First-principles data

PBE0-D3(BJ) predicts that the gas-phase reaction Cr(CO)6 → Cr(CO)5 + CO has an initial-state Cr-C bond length for the ligand that is lost of 1.891 Å, a total Wiberg-Mayer bond index to the leaving ligand of 0.76, a relaxed force constant of the breaking bond of 241 N/m, a net charge on the dissociating ligand in the undissociated reactant from Bader analysis of -0.19 e and an unrelaxed electronic dissociation energy of 199 kJ/mol.

PBE0-D3(BJ) gives the gas-phase reaction CrO2Me2 → CrO2Me + Me an initial-state Cr-C bond length for the ligand that is lost of 1.959 Å, a total Wiberg-Mayer bond index to the leaving ligand of 0.83, a relaxed force constant of the breaking bond of 232 N/m, a net charge on the dissociating ligand in the undissociated reactant from Bader analysis of -0.24 e and an unrelaxed electronic dissociation energy of 259 kJ/mol.

PBE0-D3(BJ) gives the gas-phase reaction Cr(CO)5(NCMe) → Cr(CO)4(NCMe) + CO (NCMe: acetonitrile) an initial-state Cr-C bond length for the ligand that is lost of 1.888 Å, a total Wiberg-Mayer bond index to the leaving ligand of 0.79, a relaxed force constant of the breaking bond of 233 N/m, a net charge on the dissociating ligand in the undissociated reactant from Bader analysis of -0.23 e and an unrelaxed electronic dissociation energy of 187 kJ/mol.